Task: estimate the r²SCAN result for FeNa3S3 (P2_1/c).
Answer: hole effective mass along [100] 1.6 m0, hole effective mass perpendicular to the ab plane 6.2 m0 and hole effective mass along [010] 10 m0

Q: What does r2SCAN+rVV10 give for Re3TlS4Cl2 (P-1)?
A: The hole effective mass along [100] is 1.9 m0 and the m_h* (⊥ ac plane) is 16 m0.

Task: estimate the r²SCAN result for YbSbO3 (R-3).
Answer: hole effective mass in the ab plane 7.8 m0 and hole effective mass along the c axis 1.2 m0

Task: estimate the r2SCAN+rVV10 result for CuLaRaS3 (Cmcm).
Answer: hole effective mass along [100] 1.1 m0, hole effective mass along [010] 2.0 m0 and hole effective mass along the c axis 2.5 m0

Task: estimate the r2SCAN+rVV10 result for NpLi2Br6 (P-31c).
Answer: hole effective mass in the ab plane 14 m0

Task: estimate the r2SCAN+rVV10 result for CsRb2ScCl6 (P21/c).
Answer: hole effective mass m_h* at 8° from the (001) normal 4.3 m0, hole effective mass along [010] 17 m0 and hole effective mass at 8° from the a axis 21 m0

Q: What does r2SCAN+rVV10 give for CH14CoN11O7 (I4_1md)?
A: The hole effective mass in the ab plane is 31 m0 and the hole effective mass along the c axis is 6.9 m0.

Task: estimate the r²SCAN result for RuCaCs2H6 (P-3m1).
Answer: hole effective mass in the ab plane 6.7 m0 and hole effective mass along the c axis 6.3 m0